{"formula": "Ga4Al4PAs7", "sg": "R3", "case": "neutral As vacancy (site 1 of 3), 32-atom cell", "xc": "LDA", "calculated energy gap between occupied and unoccupied states [eV]": 0.000}
{"formula": "monoclinic SnHfS2Se2", "sg": "C2/m", "case": "P(S) defect (next to 3 Sn), 1 of 8 replaced", "xc": "LDA", "calculated energy gap between occupied and unoccupied states [eV]": 0.000}
{"formula": "monoclinic Ga8PAs6Sb", "sg": "Pm", "case": "neutral V(As) defect (site 1 of 6), 32-atom host supercell", "xc": "HSE06", "calculated energy gap between occupied and unoccupied states [eV]": 0.000}
{"formula": "monoclinic Pt2V2S3Se5", "sg": "Cm", "xc": "LDA", "remark": "doubtful: the moment doesn't fit the electron count, so bands are partly filled on this k-mesh", "calculated energy gap between occupied and unoccupied states [eV]": 0.000}
{"formula": "orthorhombic IrGeP", "sg": "Pmn21", "case": "neutral Ge(Ir) defect, 24-atom host supercell", "xc": "HSE06", "calculated energy gap between occupied and unoccupied states [eV]": 0.000}
{"formula": "2H-CuAlO2", "sg": "P63/mmc", "case": "P substituting for Cu, 1 in 8", "xc": "HSE06", "calculated energy gap between occupied and unoccupied states [eV]": 0.000}
{"formula": "Ge3Si8C", "sg": "P3m1", "case": "As substituting for Si (site 5 of 8), 1 in 32", "xc": "r2SCAN+SOC", "calculated energy gap between occupied and unoccupied states [eV]": 0.000}
{"formula": "rhombohedral Cd5MgS2Se4", "sg": "R3", "case": "P(Se) defect (next to 3 Cd and 1 Mg), 1 of 8 replaced", "xc": "DD-RSH-CAM", "calculated energy gap between occupied and unoccupied states [eV]": 1.146, "total magnetic moment per cell [μ_B]": 1, "largest single-site spin moment (m_max) [μ_B]": 0.458}
{"formula": "rhombohedral ordered In0.75Al0.25Sb", "sg": "R3m", "case": "Cd(In) defect (site 3 of 3), 8.33% Cd-doped", "xc": "LDA", "calculated energy gap between occupied and unoccupied states [eV]": 0.000}
{"formula": "trigonal SnHf2S4Se2", "sg": "P-3m1", "case": "P(Se) defect, 1 of 8 replaced", "xc": "DD-RSH-CAM", "calculated energy gap between occupied and unoccupied states [eV]": 0.000}
{"formula": "Cd6Se5Te", "sg": "Pm", "xc": "LDA", "calculated energy gap between occupied and unoccupied states [eV]": 0.115}
{"formula": "CaOCl", "case": "neutral V(Cl) defect in a sheet, 24-atom host supercell", "xc": "PBEsol", "calculated energy gap between occupied and unoccupied states [eV]": 0.879}
{"formula": "monoclinic PdPtTe2Se2", "sg": "Pc", "case": "Br(Te) defect (next to 1 Pd, 2 Pt and 1 Se), 1 of 8 replaced", "xc": "PBEsol", "calculated energy gap between occupied and unoccupied states [eV]": 0.000}
{"formula": "rhombohedral Sb2Se2Te", "sg": "R-3m", "xc": "rev-vdW-DF2", "calculated energy gap between occupied and unoccupied states [eV]": 0.161}
{"formula": "MgHg5SeTe5", "sg": "P1", "case": "P substituting for Te (site 2 of 5), 1 in 15", "xc": "r2SCAN", "calculated energy gap between occupied and unoccupied states [eV]": 0.000}
{"formula": "orthorhombic In3AsSSe2", "sg": "Pmn21", "xc": "PBEsol+D3(BJ)", "calculated energy gap between occupied and unoccupied states [eV]": 0.070}
{"formula": "orthorhombic CrK2OF5", "sg": "Cmcm", "xc": "LDA", "calculated energy gap between occupied and unoccupied states [eV]": 0.848}
{"formula": "TiMn2S6", "sg": "P-3m1", "case": "neutral Ti-on-Mn antisite, 36-atom cell", "xc": "HISS", "calculated energy gap between occupied and unoccupied states [eV]": 0.156, "total magnetic moment per cell [μ_B]": 21, "largest single-site spin moment (m_max) [μ_B]": 3.576}
{"formula": "tetragonal ordered Mg0.5Zn0.5O", "sg": "P-421m", "case": "neutral V(Zn) defect (site 1 of 2), 32-atom host supercell", "xc": "DD-RSH-CAM", "calculated energy gap between occupied and unoccupied states [eV]": 2.750, "total magnetic moment per cell [μ_B]": 2, "largest single-site spin moment (m_max) [μ_B]": 0.488}
{"formula": "trigonal VTiZr2S8", "sg": "P-3m1", "xc": "LDA", "calculated energy gap between occupied and unoccupied states [eV]": 0.000}
{"formula": "tetragonal AlInCu2Se4", "sg": "I-42m", "case": "Tl(In) defect, 1 of 4 replaced", "xc": "SCAN", "calculated energy gap between occupied and unoccupied states [eV]": 0.035}
{"formula": "cubic copper(I) tetracyanoborate", "sg": "P-43m", "case": "F(N) defect, 1 of 16 replaced", "xc": "r2SCAN", "calculated energy gap between occupied and unoccupied states [eV]": 1.661}
{"formula": "trigonal Sn2Ge9Si", "sg": "P3m1", "case": "Sb(Ge) defect (site 7 of 9), 1 of 36 replaced", "xc": "optB88-vdW", "calculated energy gap between occupied and unoccupied states [eV]": 0.000}
{"formula": "rhombohedral AlInAsSb", "sg": "R3m", "case": "neutral V(In) defect (next to 1 As and 3 Sb), 32-atom host supercell", "xc": "PBEsol", "calculated energy gap between occupied and unoccupied states [eV]": 0.000}
{"formula": "monoclinic InBi3Sn2Se8", "sg": "C2/m", "xc": "PBEsol", "calculated energy gap between occupied and unoccupied states [eV]": 0.114}
{"formula": "delafossite copper gallium oxide", "sg": "R-3m", "case": "Pd(Cu) defect, 7.69% Pd-doped", "xc": "PBE0", "calculated energy gap between occupied and unoccupied states [eV]": 2.042, "total magnetic moment per cell [μ_B]": 1, "largest single-site spin moment (m_max) [μ_B]": 0.455}
{"formula": "AgP2VS6", "case": "ultrathin sheet", "xc": "LDA", "remark": "not the ground state", "calculated energy gap between occupied and unoccupied states [eV]": 0.000}
{"formula": "tetragonal ordered Sn0.375Si0.625", "sg": "P-4m2", "case": "neutral V(Si) defect (next to 4 Si), 32-atom host supercell", "xc": "HSE06", "calculated energy gap between occupied and unoccupied states [eV]": 0.000}
{"formula": "cubic PtSbAs", "sg": "P213", "case": "neutral Pt(As) defect, 48-atom host supercell", "xc": "PBEsol", "calculated energy gap between occupied and unoccupied states [eV]": 0.000}
{"formula": "tetragonal Fe2Ge3", "sg": "P-4c2", "case": "Bi(Ge) defect (5-fold site), 1 of 24 replaced", "xc": "rVV10", "calculated energy gap between occupied and unoccupied states [eV]": 0.000}
{"formula": "trigonal SiSb4Te7", "sg": "P-3m1", "case": "P(Si) defect, 1 of 4 replaced", "xc": "HSE06", "calculated energy gap between occupied and unoccupied states [eV]": 0.000}
{"formula": "hexagonal CuBaSb", "sg": "P63/mmc", "case": "Si(Sb) defect, 1 of 8 replaced", "xc": "HSE06", "calculated energy gap between occupied and unoccupied states [eV]": 0.000}